Simulation summary

Ti2Ta2NbWCo2 in P-4m2, 1 + 1 superlattice / DFT-PBEsol / formation energy per atom: -0.12 eV/atom